Calculated properties

[PET-OMat-S+D3(BJ) (machine-learned potential)] ordered In₀.₅Ga₀.₂₅Al₀.₂₅Sb₀.₇₅As₀.₂₅ (space group P1): formation energy from the elements = -0.1 eV per atom
[rVV10] Hg₂AgBSe₄ (space group I4̄) (remark: doubtful: it includes the strain energy of another functional's geometry): formation energy from the elements = 0.0 eV per atom
[GGA-PBEsol] InHg₂AgTe₂Se₂ (space group Fmm2): formation energy from the elements = -0.2 eV per atom
[r²SCAN] GaYCO (space group R3̄m): formation energy from the elements = -1.6 eV per atom
[optB88-vdW] PtHf₂S₃Se₃ (space group P3m1) (remark: doubtful: it includes the strain energy of another functional's geometry): formation energy from the elements = -1.1 eV per atom
[r²SCAN] ordered Mg₀.₂Zn₀.₂Cd₀.₆Te (space group P1): formation energy from the elements = -0.7 eV per atom
[HSE] W4MoAl (space group P4/mmm): formation energy from the elements = 0.1 eV per atom
[optB88-vdW] PbBeS₂ (space group C2/m) (remark: doubtful: it includes the strain energy of another functional's geometry): formation energy from the elements = -0.7 eV per atom